Computed values

Q: What does harmonic transition-state theory on optB88-vdW//rev-vdW-DF2 give for the conversion of Hf(N(CH3)2)* + H* to Hf* + HN(CH3)2* over HfN(100) (Hf/N-terminated) (remark: the same calculation in rev-vdW-DF2 missed its lab check on barriers; the saddle is only one stage's, and another may be higher; DFT didn't follow the whole path)?
A: The log10 of the forward rate constant in s⁻¹ (200 °C, per site at unit coverages) is -9.8, the log10 of the forward rate constant in s⁻¹ (300 °C, per site at unit coverages) is -5.8, the log10 of the forward rate constant in s⁻¹ (400 °C, per site at unit coverages) is -2.9 and the log10 of the backward rate constant in s⁻¹ (300 °C, per site at unit coverages) is 8.4.